harmonic transition-state theory on r²SCAN+rVV10//rev-vdW-DF2 run on reaction MoH2Cp2* → MoH2(cyclo[CCHCHCHCH])(Cp)* + H* on Mo(110) precovered with 10.3 CO per nm², surface cell area 1.75 nm² (remark: the same calculation in rev-vdW-DF2 missed its lab check on clean surfaces' barriers; the barrier may be far too high, as the path may not begin at the reactant's lowest pose; any barrier to entering the layer is left out; may be too fast, as any rise to the separated fragments isn't counted) finished: log10(sr) at 300 °C, with sr the reactive sticking coefficient without blocking by the layer = 0.0
harmonic transition-state theory on RPBE//rev-vdW-DF2 run on the reaction Ru(CH2CHCHCH2)(CO)3* → Ru(CO)3* + CH2CHCHCH2* on Ru(0001) precovered with 10.1 H per nm², 1.59 nm² cell (remark: the barrier may be too high, as the path starts above the reactants' lowest state; the search may have missed a lower arrangement of the layer; no saddle was found on the path; may be too fast, as any rise to the separated fragments isn't counted) finished: log10(sr) at 300 °C, with sr the reactive sticking coefficient without blocking by the layer = -3.8
harmonic transition-state theory on RPBE//rev-vdW-DF2 run on the reaction SiH(CH3)3* → SiH(CH3)2* + CH3* on Ir(111) precovered with 2.5 Me-amd per nm², 1.61 nm² cell, Me-amd: N,N'-dimethylacetamidinate (remark: may be too fast, as any rise to the separated fragments isn't counted) finished: log10(sr) at 300 °C, with sr the reactive sticking coefficient without blocking by the layer = -35.1
harmonic transition-state theory on RPBE//rev-vdW-DF2 run on the reaction Rh(C2H4)2(acac)* → Rh(C2H4)2* + acac* on Rh(111) precovered with 15.9 Zn per nm², 1.57 nm² cell, acac: acetylacetonate (remark: DFT didn't follow the whole path; may be too fast, as any rise to the separated fragments isn't counted) finished: log10 of the reactive uptake coefficient per gas-surface collision at T = 300 °C = -25.7
harmonic transition-state theory on RPBE//rev-vdW-DF2 run on the reaction Co(CO)3(NO)* → Co(CO)2(NO)* + CO* on Co/Si-terminated CoSi(100) precovered with 12.8 H per nm², 1.17 nm² cell (remark: the layer rearranges into a higher form than its reference, and a lower one may exist; the barrier may be far too high, as the top wasn't joined to the reactant; no saddle, as the path falls straight to the products; may be too fast, as any rise to the separated fragments isn't counted) finished: log10(sr) at 300 °C, with sr the reactive sticking coefficient without blocking by the layer = -20.7
harmonic transition-state theory on optB88-vdW//rev-vdW-DF2 run on surface reaction Si2H6(a) → 2 SiH3(a) on Si-terminated CoSi2 (111) precovered with 9.9 Cl per square nanometre, surface cell area 1.12 nm² (remark: the same calculation in rev-vdW-DF2 missed its lab check on clean surfaces' barriers; the layer has a lower arrangement that the search missed; the surface itself rearranges; the layer rearranges into a higher form than its reference, and a lower one may exist; may include a further rebuilding of the surface; no saddle, and the path may rise further) finished: log10(sr) at 300 °C, with sr the reactive sticking coefficient without blocking by the layer = -34.9
harmonic transition-state theory on r²SCAN+rVV10//rev-vdW-DF2 run on the reaction SiH3CH3* → CH3* + SiH3* on Ru/Si-terminated CsCl-type RuSi(110) precovered with 7.2 Cl per nm², 0.97 nm² cell (remark: the same calculation in rev-vdW-DF2 missed its lab check on clean surfaces' barriers; the barrier may be too high, as the path starts above the reactants' lowest state; the surface itself rearranges; the layer rearranges into a higher form than its reference, and a lower one may exist) finished: log10(sr) at 300 °C, with sr the reactive sticking coefficient without blocking by the layer = -9.6